compound	symmetry	functional	remark	formation energy [eV/atom]
Ni5TlP	P4/mmm, No. 123	r2SCAN meta-GGA	-	-0.16
Mg2Fe3Ge	R-3m, No. 166	WC	doubtful: it includes the strain energy of another functional's geometry	-0.07
ordered SnW0.5Mo0.5S4	P3m1, No. 156	DFT-LDA	doubtful: it includes the strain energy of another functional's geometry	-0.68
Co4Ga3Pb	P4/mmm	DFT (PBEsol)	-	-0.06
Nb3Mo3SiGe	R3, No. 146	DFT (PBEsol)	-	-0.41
ordered Hf0.6Ti0.4Se1.8Te0.2	P3m1, No. 156	OFR2	doubtful: it includes the strain energy of another functional's geometry	-1.31
In2Ge5	R-3m, No. 166	r2SCAN meta-GGA	-	0.39
BaMoAsO6	P-31c	DFT-LDA	doubtful: it includes the strain energy of another functional's geometry	-2.28
ordered In0.6Ga0.4P0.2As0.8	Cm, No. 8	SCAN+rVV10	-	-0.32
Y4BiSb3	Cmmm, No. 65	MACE-MPA-0 (machine-learned potential)	-	-1.10
ScTiNi2	P4/mmm, No. 123	r²SCAN-L	doubtful: it includes the strain energy of another functional's geometry	-0.42
SmIr3B	Pm-3m	r2SCAN meta-GGA	-	-0.47
TiNi2Al5	Cm, No. 8	r2SCAN meta-GGA	-	-0.37
Mg3Pt3Al2	Immm, No. 71	MS1	doubtful: it includes the strain energy of another functional's geometry	-0.81
NaBiSTe	R3m	r2SCAN meta-GGA	-	-0.75
Zr2TiGa3	P4/mmm, No. 123	HSE06 hybrid DFT	-	-0.44